First-principles data

AMSET without the carriers' screening of phonons (r2SCAN's bands fitted to HSE06's, with spin-orbit coupling) gives Ag₃TaTe₄ (silver tantalum telluride) (P4̄3m, no. 215) (temperature: 600, bands: hse06, carriers: holes, doping: 19) a mobility of holes at 600 K by AMSET of 72 cm²/(V s), a mobility of holes at 600 K by AMSET along the second-best axis of 72 cm²/(V s), a share of polar phonons in the pure crystal's scattering of holes at 600 K of 86 %, a rate at which polar phonons scatter holes in the pure crystal at 600 K of 36.0 per ps, a mobility with 10¹⁹ holes per cm³ at 600 K by AMSET of 47 cm²/(V s) and a conductivity with 10¹⁹ holes per cm³ at 600 K by AMSET of 75 S/cm.
r2SCAN predicts that BaGeO₃ (P2₁2₁2₁, no. 19) (temperature: 300) has a lattice thermal conductivity along c at 300 K by the Boltzmann equation in r2SCAN of 1.08 W/(m K).
r2SCAN+rVV10, from the optical spectrum gives NdTe (neodymium telluride) (Fm3̄m, no. 225) a plasma energy of the free electrons of 5.82 eV.
strained cells' stresses (r2SCAN) gives Sc2Te3 (Fddd) (temperature: 600, bands: hse06, carriers: holes, doping: 19) a longitudinal modulus, as AMSET was given it of 74 GPa.
r2SCAN gives the (110) surface of Os-Ir-Al compound OsIrAl₂ (Fm3̄m, no. 225) a surface energy of 2.65 J/m².
r2SCAN gives the (100) surface of MgZrSb₂O₈ (Immm, no. 71) an ionization potential of 7.68 eV.
r2SCAN, from the optical spectrum predicts that Pb₂Sn₂Sb₂Te (R3̄m, no. 166) has a plasma energy of the free electrons of 2.17 eV.
r2SCAN predicts that SrSnN₂ (strontium tin nitride) (R3̄m, no. 166) has a density of 6.74 g/cm³, an energy above competing phases of 83 meV/atom and a cohesive energy of 4.07 eV/atom.
r2SCAN predicts that Cs₂RbH₃ (cesium rubidium hydride) (P3̄m1, no. 164) has a density of 3.74 g/cm³, an energy above competing phases of 31 meV/atom and a cohesive energy of 1.75 eV/atom.
r2SCAN+rVV10 predicts that CsNaY2In(O2)F9 (Amm2) has a density of 4.45 g/cm³, an energy above competing phases of 137 meV/atom and a cohesive energy of 5.03 eV/atom.
perturbation theory (r2SCAN) predicts that P₄Se₃ (R3m, no. 160) (temperature: 600, bands: hse06, carriers: holes, doping: 21) has an electronic permittivity, as AMSET was given it of 5.5.
r2SCAN gives KBiP₂Se₆ (P2₁, no. 4) a net moment of 0.00 μB per atom.
the bands' velocities (r2SCAN, with PBEsol's spin-orbit correction) predicts that the Ti-Bi compound TiBi₄ (P4/mcc, no. 124) has a plasma energy in r2SCAN, with any correction for spin-orbit coupling of 2.92 eV.
r2SCAN predicts that RbBaYWO₆ (P4₂/mmc, no. 131) has an energy of formation of -2.98 eV per atom.
AMSET without the carriers' screening of phonons (r2SCAN's bands fitted to HSE06's, with spin-orbit coupling) predicts that Bi₄CuGeIr₇Te₃Se₈ (R3, no. 146) (temperature: 600, bands: hse06, carriers: electrons, doping: 19) has a Seebeck coefficient with 10¹⁹ electrons per cm³ at 600 K by AMSET of -320 μV/K, a peak power factor with electrons at 600 K by AMSET of 17.4 μW/(cm K²), a peak power factor with electrons at 600 K by AMSET along the best axis of 19.6 μW/(cm K²), a ratio of the best axis's peak power factor with electrons at 600 K by AMSET to the worst axis's at that doping of 1.2 and a peak figure of merit with electrons at 600 K for an assumed lattice of 0.41.
r2SCAN+U gives RaNiO₃ (radium nickel oxide) (R3̄m, no. 166) a computed band gap of 0.31 eV.
r2SCAN+rVV10 predicts that KMoF₇ (potassium molybdenum fluoride) (R3, no. 146) has a bulk modulus of 27 GPa.
r2SCAN gives Dy₂PS (R3̄m, no. 166) a width of the clear window above the lowest plasmon of 0.32 eV, a width of the hyperbolic range of photon energy of 0.00 eV, a chroma C* of 23, a lightness L* of 42, a redness a* of -9 and a yellowness b* of -21.
PBEsol predicts that Be₆Si₅O₁₂ (I4̄3m, no. 217) has an energy of formation of -2.55 eV per atom.
r2SCAN+rVV10 predicts that Li2ScZrSb8O15N (C2) has a shear modulus of 17 GPa and a Young's modulus of 45 GPa.
r2SCAN+rVV10 predicts that SnP₂S₆ (R3, no. 146) has a net moment of 0.00 μB per atom.
As measured, FeAl (B2, Pm-3m) has a Young's modulus of 250 GPa (polycrystal, typical value for 40-49 at.% Al). r2SCAN predicts that the Fe-Al compound FeAl (P4/mmm, no. 123) has a shear modulus of 57 GPa and a Young's modulus of 146 GPa.
r2SCAN with independent particles and HSE06's gap, where absorption reaches 1 per μm gives Ag₂MgO₄ (silver magnesium oxide) (I4₁/a, no. 88) (remark: by direct transitions alone, 0.24 eV above the indirect gap) a photon energy at which absorption reaches 1 per μm of 2.60 eV.
Boltzmann equation in r2SCAN+U predicts that LiCr(CO₃)₂ (R3̄, no. 148) (temperature: 300) (remark: without scattering by spins) has a mean lattice thermal conductivity in r2SCAN+U at 300 K of 10.5 W/(m K), a lattice thermal conductivity in its worst direction at 300 K by the Boltzmann equation in r2SCAN+U of 4.30 W/(m K) and a ratio of the best direction's lattice thermal conductivity to the worst's at 300 K by the Boltzmann equation in r2SCAN+U of 3.16.